hexagonal LiAgC2 (space group P-6m2), (11-20) surface, thickness t = 3.8 Å
functional: PET-OMAD-S (machine-learned potential)
surface energy: 0.23 J/m²

V5MoRu2C2N2 (space group C2)
functional: SevenNet-l3i5 (machine-learned potential)
highest zone-centre vibration of the computed cell: 807.8 cm⁻¹
energy of mixing from Mo3RuCN and V3RuCN in the Imm2 structure: 11.37 meV/atom

cubic Pt3Al, (311) surface, thickness t = 5.8 Å
functional: HISS
calculated band gap: 0.00 eV

orthorhombic SiP2 (space group Pnma)
functional: r²SCAN+rVV10
remark: doubtful
mean electron mass: 0.34 electron masses

tetragonal Mg2LaSnGe (space group I4mm)
functional: HSE06
calculated band gap: 0.00 eV

monoclinic Y2Ag2MgGa2 (space group C2/m)
functional: PBEsol
density of states within about 0.4 eV of the Fermi level: 0.574 states/eV per atom
shear modulus (Hill average): 32.32 GPa
Young's modulus (Hill average): 84.79 GPa
highest zone-centre vibration of the computed cell: 291.6 cm⁻¹
energy of mixing from Y2Ag2Ga3 and Y2Ag2Mg3 in the C2/m structure: -22.31 meV/atom
Poisson's ratio (Hill average): 0.312

W7Co6 (space group R-3m), (10-11) surface, 12.2 Å film
functional: PBEsol
work function: 4.66 eV

PbVO3Cl (space group Pnma), (001) surface, 10.7 Å film
functional: r²SCAN
mean distance to the nearest neighbour: 2.038 Å
distance between the film's outermost nuclei: 10.53 Å
shortest distance between two atoms: 1.588 Å

monoclinic CaAgCu3Ni (space group Cm)
functional: PBEsol
transverse speed of sound in a polycrystal: 2.590 km/s
elastic Debye temperature: 355.2 K

orthorhombic Ti4N (space group Cmmm)
functional: r²SCAN+rVV10+SOC
density of states within about 0.4 eV of the Fermi level: 0.742 states/eV per atom

rhombohedral VMoF6 (space group R-3), neutral vacant vanadium site, 32-atom supercell
functional: r²SCAN
calculated gap between filled and empty levels: 0.233 eV

orthorhombic ZrSnS3Se (space group Pmn2_1), 2D form, 2-layer stack
functional: rVV10
cleavage energy: 0.37 J/m²

tetragonal RbReO4 (space group I4_1/a), (001) surface, thickness t = 6.5 Å
functional: AM05
electron affinity: 2.95 eV

monoclinic ordered HfTe0.5Se2.5 (space group Pm)
functional: r²SCAN+D3(BJ)
energy of formation: -1.11 eV per atom

orthorhombic TiPt2 (space group Immm), (010) surface, thickness t = 11.3 Å
functional: r²SCAN+SOC
density of states within about 0.2 eV of the Fermi level: 0.828 states/eV per atom

Mo3WPt4 (space group Fmm2)
functional: AM05
remark: doubtful: it includes the strain energy of another functional's geometry
energy of mixing from MoPt and WPt in the Pmma structure: -2.754 meV/atom